According to HSE06, ThOF₂ (thorium oxyfluoride) [Pmmn] has a formation energy of -4.06 eV/atom. As measured, ThOF2 (phase not stated) has a formation enthalpy of -1665.2 kJ/mol (298 K).
According to PBEsol, Ta₂NbMoP₄ [P3m1] has a formation energy of -0.97 eV/atom.
According to r2SCAN, NbMoN [Pmn21] has a formation energy of -0.66 eV/atom.
At the RPA@PBEsol level, TiAu₂ [I4/mmm] (remark: doubtful: it includes the strain energy of another functional's geometry) shows a formation energy of -0.47 eV/atom.
At the r2SCAN level, Ag₂SnSe₃ [Imm2] shows a formation energy of -0.28 eV/atom.
At the HSE06+D3(BJ) level, InGa₃TeSe₂S [Cm] shows a formation energy of -0.59 eV/atom.
At the PBEsol level, ordered In₀.₃₇₅Ga₀.₆₂₅N [P3m1] shows a formation energy of -0.29 eV/atom.
At the WC level, Hg₂Zn₂Se₃Te [R3m] (remark: doubtful: it includes the strain energy of another functional's geometry) shows a formation energy of -0.33 eV/atom.